Computed values

initially bare Si0.5Ge0.5(100), with buckled dimers (p(2×2)), after adsorbing 0.8 HF per nm², removal of one surface atom as SiF(g), 1.23 nm² cell
functional: HSE06//r2SCAN+rVV10
remark: not checked against measurements; an upper bound; one random arrangement of the alloy
E_rem, lowest value among the sites found, any ligands sourced from the surface: 5.50 eV

mixed Cl/F-terminated Si(100)-(2×1), made from the one-Cl-per-dimer-atom surface by replacing 3.4 Cl per nm² with F, removal of one surface atom as SiF4(g), 1.18 nm² cell
functional: RPBE//r2SCAN+rVV10
remark: not checked against measurements; an upper bound
E_rem, lowest value among the sites found, any ligands sourced from the surface: 4.09 eV